Calculations on intermetallic MgRhCu₂ (#123) with DFT-LDA yield a density of states within about 0.2 eV of the Fermi level of 0.518 states/eV per atom and a mean Fermi velocity of 4.673 10⁵ m/s.